Simulation summary

1. CaTa₂F₁₁ in Ibam: DFT-r2SCAN log moment slope with log volume 0.03, hydrostatic bulk modulus 66.0 GPa
2. ordered TaTe₁.₅Se₀.₅ in P6̄m2: r2SCAN+rVV10 log moment slope with log volume 1.11, hydrostatic bulk modulus 33.7 GPa
3. Y₃Ga₃Ge in Imm2: DFT-r2SCAN log moment slope with log volume -1.55, hydrostatic bulk modulus 76.5 GPa
4. BiMnRuO₆ in P4₂nm: r2SCAN+U log moment slope with log volume 0.62, hydrostatic bulk modulus 144 GPa
5. V₅Ru₆Zn in Immm: DFT-r2SCAN log moment slope with log volume 5.68, hydrostatic bulk modulus 254 GPa
6. LaCoRhGa₂ in P2₁/m: DFT-r2SCAN log moment slope with log volume 3.54, hydrostatic bulk modulus 94.6 GPa
7. Sc₈CoSn₂ in Immm: DFT-r2SCAN log moment slope with log volume 1.34, hydrostatic bulk modulus 67.4 GPa
8. YNi2RhB in P4/mmm: DFT-r2SCAN log moment slope with log volume 5.40, hydrostatic bulk modulus 170 GPa
9. YCoRh in Imma: DFT-r2SCAN log moment slope with log volume 1.10, hydrostatic bulk modulus 133 GPa
10. Sr₂NiPt₄Si₃ in P4̄m2: DFT-r2SCAN log moment slope with log volume 2.74, hydrostatic bulk modulus 130 GPa
11. Cr₃VTe₈ in P1̄: r2SCAN+rVV10 log moment slope with log volume 0.45, hydrostatic bulk modulus 32.4 GPa
12. CaNi₄C in P6/mmm: DFT-r2SCAN log moment slope with log volume 8.69, hydrostatic bulk modulus 147 GPa
13. Mn₂NbSe₆ in C2/m: r2SCAN+rVV10 log moment slope with log volume 0.36, hydrostatic bulk modulus 30.2 GPa
14. Ni₂Rh₇Ir₂ in P1̄: DFT-r2SCAN log moment slope with log volume 5.91, hydrostatic bulk modulus 275 GPa
15. LuNiO₃ in P2₁/c: r2SCAN+U log moment slope with log volume 1.16, hydrostatic bulk modulus 201 GPa
16. HfZr₂Zn₂ in P4/mbm: DFT-r2SCAN log moment slope with log volume 12.5, hydrostatic bulk modulus 108 GPa
17. FeSbO₂ in R3̄m: r2SCAN+U log moment slope with log volume 0.16, hydrostatic bulk modulus 143 GPa
18. TaMnRuRh in F4̄3m: DFT-r2SCAN log moment slope with log volume 0.31, hydrostatic bulk modulus 231 GPa
19. ordered Zr₀.₂Ti₀.₈Co in P4/mmm: DFT-r2SCAN log moment slope with log volume 1.93, hydrostatic bulk modulus 153 GPa
20. VNi₉Al₂ in P4/mmm: DFT-r2SCAN log moment slope with log volume 1.82, hydrostatic bulk modulus 215 GPa
21. AgRuO₄ in I4̄: DFT-r2SCAN log moment slope with log volume 0.48, hydrostatic bulk modulus 13.3 GPa
22. TaCrP in Pnma: DFT-r2SCAN log moment slope with log volume 1.75, hydrostatic bulk modulus 232 GPa
23. V2Mo2Cr in Cmcm: DFT-r2SCAN log moment slope with log volume 7.04, hydrostatic bulk modulus 187 GPa
24. Zr₂Fe₂Al in Immm: DFT-r2SCAN log moment slope with log volume 2.05, hydrostatic bulk modulus 116 GPa